Simulation summary

Within HSE03, the (0 0 1) surface plane of orthorhombic calcium palladium arsenide (CaPdAs₂) (Cmcm) (6.9-Å-thick slab) is found to have a workfunction of 4.3 eV.
Within r²SCAN, the (100) surface of Hf2TaSi2 (P4/mbm) (6.8 Å film) is found to have a workfunction of 3.9 eV.
A (010) film of Fe2P2O7 (about 12 Å thick, with Co for the outermost Fe) was studied in GGA-PBEsol (remark: doubtful: the gap is so narrow that the bands may be crossed or inverted), where its computed band gap Eg equals 0.0 eV.
Within r²SCAN, the (10-10) surface plane of trigonal Ti₁₀Sn₇ intermetallic (P-31m) (14.1-Å-thick slab) is found to have an average DOS within approximately ±0.2 eV of the Fermi level of 1.001 states/eV per atom.
The (100) surface of Ag2Te2Se (C2/m) (6.9 Å film) was studied in vdW-DF2, where its workfunction equals 4.7 eV.
Within GGA-PBEsol, the (1 1 0) surface plane of tetragonal NbRhAu intermetallic (I4mm) (11.9-Å-thick slab) is found to have a workfunction of 4.9 eV.
The (0 0 1) surface plane of orthorhombic NiCu₃ intermetallic (Pmmn) (8.6-Å-thick slab) was studied in r²SCAN, where its nearest-neighbor distance averaged over all atoms equals 2.454 Å, its film thickness (nucleus to nucleus) equals 6.968 Å and its minimum distance between any two atoms equals 2.428 Å.
Within GGA-PBEsol, a Cl atom occupying a Se lattice site (ClSe) in monoclinic BaAg₂SiSe₂Te₂ (C2) (1-in-8 replacement) (remark: doubtful) is found to have an energy of substitution of 0.3 eV.
trigonal magnesium gold phosphide (MgAuP) (P3m1) was studied in rSCAN, where its average DOS within approximately ±0.4 eV of the Fermi level equals 0.187 states/eV per atom.
hexagonal calcium palladium indium germanide (Ca₃PdIn₃Ge₂) (P-62m) was studied in GGA-PBEsol, where its bulk modulus K equals 62 GPa.
Within vdW-DF3-opt2, a Cd atom occupying a Ga lattice site (CdGa) in tetragonal SrCuGa₂Al intermetallic (I-4m2) (1-in-10 replacement) (remark: doubtful: it includes the strain energy of another functional's geometry) is found to have an energy of substitution of 0.6 eV.
Sb substituting for Fe in FeIn2O4 (I41/amd) (1 in 4) was studied in GGA-PBEsol, where its energy of substitution equals 1.0 eV.
The (10-10) surface of HfZr2Ru3 (P-3m1) (7.9 Å film) was studied in HSE, where its average DOS within approximately ±0.2 eV of the Fermi level equals 0.445 states/eV per atom.
Within SevenNet-l3i5 (machine-learned potential), a Ga atom occupying a Zn lattice site (GaZn) in tetragonal Ba₃Mg₂Zn intermetallic (P4/mmm) (1-in-4 replacement) is found to have an energy of substitution of -0.3 eV.
Within vdW-DF2, the (0 1 0) surface plane of monoclinic TaNi₄Ga intermetallic (C2/m) (11.7-Å-thick slab) is found to have a workfunction of 5.1 eV.
The (11-20) surface plane of trigonal calcium yttrium telluride (CaY₂Te₃) (P-3m1) (8.7-Å-thick slab) was studied in r²SCAN, where its average DOS within approximately ±0.2 eV of the Fermi level equals 0.490 states/eV per atom.